Computed values

[r2SCAN meta-GGA] tetragonal Ho2BiO2 (I4/mmm, #139): L* = 72, a* = 18, b* = 47, C* = 51
[r²SCAN+U] monoclinic AgVO(AsO4) (C2/c, #15): Ag-site Vzz = 6.39 ×10²¹ V/m², EFG asymmetry parameter η at the Ag site = 0.39, V-site Vzz = -3.16 ×10²¹ V/m², EFG asymmetry parameter η at the V site = 0.45, V quadrupolar coupling constant CQ (absolute value) = 3.97 MHz, max. NQR freq. (V) = 0.833 MHz
[r2SCAN meta-GGA] Co2AlGe2 (P-3m1): E_form = -0.17 eV/atom
[r²SCAN+rVV10] triclinic C4H10Cl3N2O2U (P-1, #2): net magnetization = 0.00 μ_B/atom